Formula & Case & Functional & Remark & Binding energy (positive if bound) relative to a free SH radical, charge +1 before and after [eV] \\
\hline
Ge dangling bond (backed by two Ge and one Si) with added SH near the interface of SiO2 on relaxed Si0.25Ge0.75(001) & 0.5 Å into the Si0.25Ge0.75 from interface 2 & r²SCAN & one site in one model; the site was built around H, so may be tight; a lower structure may be missing; the passivant also bonds to other atoms; its rebonding leaves an atom further out short of a bond; its depth differs with its charge; not checked against measurements & 1.88 \\